Si dangling-bond defect (nearest neighbors: two O, one Si) near the Si0.75Ge0.25(110)/SiO2 interface with the Si0.75Ge0.25 epitaxially strained to Si, 1.4 Å into the amorphous SiO2 from interface 1, total charge 0, reaction: Si• + H2S → Si-SH + H
functional: HSE
remark: one path at one site in one model; the bonds that change differ from those named; the released atom ends up bonded, not free; an end point may not be fully relaxed; the path dips below its start; not checked against measurements
ΔEIS vs. DB⁰ + H2S(g): 0.83 eV

clean IrO2(110) surface, etch step SF6(g) → 3 F (each on 1 Ir) + SF3 (on 1 O) (SF6 breaking its S-F bond), lateral cell area of 1.20 nm²
functional: r2SCAN+rVV10
remark: not checked against measurements
reactant adsorption energy before reaction (negative means binding): -0.69 eV

thermal ALD of Ir on Ir(111) from Ir(hfac)(CO)2, then (CH3)2NNH2, doses: 10 Pa for 2 s then 100 Pa for 10 s, with 5 s purges, hfac: hexafluoroacetylacetonate
functional: a mean-field microkinetic model on rev-vdW-DF2 (worse than guessing on published processes)
remark: this model missed its lab check; the model has no sink for the precursor's carbon, so any that stays limits growth; self-limited growth, with solid C favoured
net Ir atom uptake per ALD cycle at 200 °C: 0.19 atoms/nm²
net Ir atom uptake per ALD cycle at 300 °C: 1.7 atoms/nm²
net Ir atom uptake per ALD cycle at 400 °C: 0.45 atoms/nm²

4H-carborundum, Si_C-As_Si associate, 4H polytype, charge 0, spin 1/2, on the hexagonal site of C and the quasi-cubic site of Si, about Cs symmetry, nucleus: Si with 4 C at 1.86 to 1.89 Å, 2.81 Å from the atom with the most spin, mean of 2 alike
functional: HSE
remark: this charge is never the stable one; the isotropic part lacks core polarization
eigenvalue of A(²⁹Si) closest to zero: -14.7 MHz
²⁹Si principal hyperfine coupling constant (intermediate in magnitude): -15.1 MHz
largest-magnitude principal value of the ²⁹Si hyperfine tensor: -16.9 MHz

ferroelectric orthorhombic hafnium dioxide, La_Hf center, spin state with total moment 2 μB for defect charge +1 and 1 μB for defect charge 0, metastable form of the defect at charge 0
functional: DD-r2SCAN
remark: the same atoms are lower as another defect; such values missed their lab check
effective vibrational quantum ħΩ at charge +1 along the generalized coordinate Q between charge states +1 and 0: 29 meV
E(q = 0, Req of q = +1) − E(q = 0, Req of q = 0): 1.57 eV
S (q = 0, from the q = +1 geometry): 44
effective vibrational quantum ħΩ at charge 0 along the generalized coordinate Q between charge states +1 and 0: 32 meV
FWHM at 0 K of the luminescence from electron capture by a centre of charge +1: 0.61 eV

Si4O5N2 on Si(001), Si dangling bond (backed by three Si, a centre of the Pb family) with added SH near the interface, 0.9 Å into the Si from interface 1
functional: HSE
remark: one site in one model; the passivant also bonds to other atoms; this method missed its lab check
isotropic 29Si hyperfine splitting constant of the atom bearing the most spin density, in the +1 charge state: -248.8 MHz

CF on the (0001) surface of ruthenium precovered with 3.9 oxygen atoms per nm², simulation cell of 1.02 nm² in the surface plane
functional: rev-vdW-DF2
net Bader charge of the adsorbate: -0.50 e
work function change upon adsorption, ΔΦ: 0.26 eV
maximum harmonic vibrational wavenumber of the adsorbate: 1102 cm-1

acid hydrolysis of the In–As bond in the InAs cluster model In(OH)2(H2O)-AsH2 by aqueous H3O⁺, hydrolysis, 1 extra explicit water, 1 M etchant
functional: LC-ωPBE-D3(BJ)/SMD//B3LYP-D4
remark: this method missed its lab check; the change with temperature is unreliable; the metal has fewer neighbors than in many solids, so may react far more easily than its film; the metal may hold too few waters; with so few waters the barrier may be far off; ωB97M-V's barriers on metals are below measured ones
log10 of the Eyring rate constant per bond (s⁻¹) at 80 °C and 1 M etchant: -1.9
log10 of the Eyring rate constant per bond (s⁻¹) at 160 °C and 1 M etchant: 0.3

β-Ga2O3 (C2/m), Au on Ga's site, charge -2, on the Ga site with 6 O at 1.94 to 2.07 Å, atom: O with 2 Ga at 1.79 Å, 2.0 Å from the defect
functional: r²SCAN
O Bader charge q (ground state): -1.26 e
O Bader charge variation ΔQ with respect to the perfect lattice: 0.04 e

hydroxylated hexagonal La2O3(0001) (10.0 OH nm⁻²), reaction O-H* + O-Zr(C5H5)(NMe2)2* → (O)2Zr(C5H5)(NMe2)* + HNMe2 (later ligand exchange; following O-H* + ZrCp(NMe2)3 → O-Zr(C5H5)(NMe2)2* + HNMe2; the grafted Zr is bonded to one O and one OH of the surface), 1.20 nm² slab cell
functional: transition-state theory on ωB97M-V//r2SCAN+rVV10
remark: r2SCAN+rVV10 missed its lab check on barriers; may be largely strain; other bonds change too; the products lie above the transition state
log10(k/s⁻¹) from the start of the reaction path at 100 °C: 9.7
log10(k/s⁻¹) from the start of the reaction path at 200 °C: 10.4
log10(k/s⁻¹) from the start of the reaction path at 300 °C: 10.8
log10(k/s⁻¹) from the start of the reaction path at 400 °C: 11.2

hydroxylated α-cristobalite SiO2(101) (single silanols, 4.9 OH/nm²), Si atom (in C6H18Cl2GeSbSi2; bonded to 3 C and Sb; one of 2 alike) of the adsorbed product of the step O-GeCl3* + Sb(SiMe3)3 → O-GeCl2(Sb(SiMe3)2)* + SiMe3Cl (earlier: GeCl4 binds at O-H and loses Cl as HCl), adsorbed at an areal density of 0.61/nm²
functional: r2SCAN ΔSCF on r2SCAN+rVV10 geometries
remark: not checked against measurements; the product may have lower forms
initial-state part of the Si 2p3/2 shift (relative to Si bonded to 3 C and Sb in gaseous Sb(SiMe3)3): 0.82 eV

cubic indium sesquioxide, V_In-Zn_In associate, first In site 6-coordinate by O, mean 2.18 Å, second In site 6-coordinate by O, mean 2.19 Å, spin-only moments 4 μB (charge +2) and 3 μB (charge +1)
functional: r2SCAN + one-dimensional multiphonon theory with HSE06 coupling
remark: the same atoms are lower as another defect; the spin is unsure; one charge would lose its carrier to a band; from an extrapolated curve; other routes probably dominate; such values missed their lab check badly, and real capture can be far faster
direct multiphonon-emission cross section for conduction-band electron capture at 300 K, q = +2: 7.2e-24 cm²

zircon-type ZrSiO4, P_Si-F_O associate, charge -1, spin 1/2, about C1 symmetry, nucleus: Zr with 7 O at 2.14 to 2.33 Å and 1 F at 2.18 Å, with the most spin
functional: HSE
remark: hardly checked against measurements for such a metal; this charge is never the stable one; much of the isotropic part may be the PAW potential's error; the isotropic part is numerically unsure by about 3 MHz; the orbital term is left out, and may be large; the isotropic part lacks core polarization
isotropic hyperfine parameter a for zirconium-91: 62.7 MHz

monoclinic Hf0.25Zr0.75O2, space group P21/c, doped with gallium (6.25% of cation sites) and containing 1.56% compensating oxygen vacancies, no applied stress, one SQS realization with cell contents Zr23Hf7Ga2O63
functional: r2SCAN+rVV10
average Bader charge of Ga: 2.00 e
average Bader charge of Zr: 2.68 e
average Bader charge of Hf: 2.72 e
average Bader charge of O: -1.34 e

Aurivillius-phase SrBi2Ta2O9 (Cmc21), Cr on Ta's site
functional: r2SCAN with HSE06 band edges
remark: a charge may not be stable; such peaks were too low in GaN; this method missed its lab check on levels
PL peak position for radiative electron capture by the 0 charge state: 1.03 eV

an O vacancy with added H near the interface of monoclinic HfO2(001) on amorphous SiO2, 1.5 Å into the monoclinic HfO2 from interface 1
functional: HSE
remark: one site in one model
net spin polarization N↑ − N↓ in charge state 0: 1 μ_B
shortest bond distance from the H atom, to a neighbouring Hf, charge state 0: 2.008 angstrom
IAO charge of the H atom, charge state 0: -0.33 e
maximum Hirshfeld spin moment on a single atom (Hf), charge state 0: 0.50 μ_B

rutile germanium oxide (P42/mnm, No. 136), Hg_Ge center, charge -1, spin 1/2, about D2h symmetry
functional: PBEsol on HSE06 geometries
integrated spin density summed over all Ge sites: 0.00 electrons
integrated spin density summed over all Hg sites: 0.28 electrons
integrated spin density summed over all O sites: 0.72 electrons

bare Al(111) surface, ordered monolayer of the thiol C8H18S (R-SH → RS* + ½ H2, R = octyl)
functional: rev-vdW-DF2
remark: this kind of calculation missed its lab check
SAM packing density with the lowest energy per adsorbate (3.63 vs 4.15 vs 4.84): 3.63 molecules/nm²

clean Cu(111) surface, C atom (bonded to O and Co; one of 2 alike) of intact adsorbed Co2(CO)8, adsorbed at an areal density of 1.14/nm²
functional: RPBE ΔSCF on r2SCAN+rVV10 geometries
remark: not checked against measurements; at best metastable, as a reacted form is lower; a charge-transfer final state, so the main line may lie higher
core-level C 1s binding-energy shift (relative to C bonded to O and Co in gaseous Co2(CO)8, a mean over 6 such atoms, after adding the adsorbate-free surface's work function): -2.35 eV

beta-trisilicon tetranitride (P63/m, No. 176), V_N-Hf_Si associate, N site type: 3 × Si at mean 1.74 Å, spin polarization 1 μB at q = -2 and 0 μB at q = -3
functional: DD-r2SCAN
remark: such values missed their lab check
E(q = -2, Req of q = -3) − E(q = -2, Req of q = -2): 1.16 eV
S (q = -2, from the q = -3 geometry): 21
effective vibrational quantum ħΩ at charge -2 along the generalized coordinate Q between charge states -2 and -3: 49 meV
E(q = -3, Req of q = -2) − E(q = -3, Req of q = -3): 0.72 eV
S (q = -3, from the q = -2 geometry): 16
effective vibrational quantum ħΩ at charge -3 along the generalized coordinate Q between charge states -2 and -3: 35 meV

amorphous In-Zn oxide (In:Zn = 5:1), O atom (neighbours In at 2.09 Å (which has 5 O), In at 2.21 Å (5 O), In at 2.25 Å (5 O), In at 2.29 Å (6 O); 2.47 Å from the defect) at an O vacancy with one H 3.4 Å away (charge -1; as H on metal; the missing O was bonded to 3 In and 1 Zn; the metals nearest to the vacant site are In at 1.7 Å, In at 2.0 Å, In at 2.4 Å, In at 2.5 Å and Zn at 3.7 Å)
functional: LAK on r2SCAN geometries
remark: such values missed their lab check; a learned potential made the glass; the structure isn't a minimum in HSE06; it may ionize in a larger cell; metals trap two of the electrons, and in HSE06 such forms are almost never as stable as charge +1; the sign means little, as η is near 1
C_Q (e²qQ/h) of ¹⁷O: -0.71 MHz
electric field gradient asymmetry parameter: 0.59

osmium monosilicide (Pm-3m, No. 221)
functional: PBEsol on rescaled r2SCAN geometries
remark: not checked against measurements
bulk ballistic conductance per unit area along [1-21] at 300 K: 0.477 ×10¹⁵ S/m²

(100) surface of LiF, ligand transfer F* + Zn(acac)2 → acac* + ZnF(acac), which hands acac to a top Li atom (originally bonded to 5 F), lateral cell area of 1.18 nm²
functional: r2SCAN+rVV10
remark: crowded by its periodic images
ZPE correction to the adsorption energy before reaction: 0 eV

AlH(CH3)2(ads) → AlH(CH3)(ads) + CH3(ads) on RhAl(110) (Al/Rh termination, Al precoverage 15.8 nm⁻²), simulation cell of 1.01 nm² in the surface plane
functional: r2SCAN+rVV10//rev-vdW-DF2
remark: the same calculation in rev-vdW-DF2 missed its lab check on clean surfaces' barriers; the surface itself rearranges
activation energy from the adsorbed reactant: 0.17 eV
apparent activation barrier, referenced to the gas-phase reactant: -1.37 eV